Simulation summary

PBEsol run on AlAsIn₂P₂ (P3m1) finished: shear modulus (Hill average) = 33.78 GPa, Young's modulus (Hill average) = 86.96 GPa, elastic constant C11 = 118.9 GPa, elastic constant C12 = 44.95 GPa, elastic constant C13 = 38.56 GPa
PBEsol run on BeCdSeS (Pmm2) finished: volume = 20.4 Å³/atom
PBEsol run on Br₂N₂NbRu (P6̄m2) finished: density of states within about 0.2 eV of the Fermi level = 0.621 states/eV per atom, spin polarisation near the Fermi level = -34.60 %, largest spin moment on one atom = 2.605 μB
GFN1-xTB (tight binding) run on Si₃Sn (P4̄m2) finished: volume = 24.1 Å³/atom
PBE run on Al₃Ga₄InN₈ (Cm), +3% [001] uniaxial strain finished: volume = 12.0 Å³/atom
r2SCAN run on CaTiO3 (P4mm), on the lattice of SrTiO3 finished: mean distance to the nearest neighbour = 2.000 Å, mean distance from the Ca site to its 12 nearest neighbours = 2.786 Å
PBE run on AuLiNa₆S₄ (C2/m) finished: lowest optical phonon at the zone centre (negative if imaginary) = -41.11 cm⁻¹
PBE run on MgSe₂Zn (P4/mmm), +2.25% [110]/[001] shear strain finished: energy relative to the unstrained cell = 1.240 meV/atom, shear stress = 0.875 GPa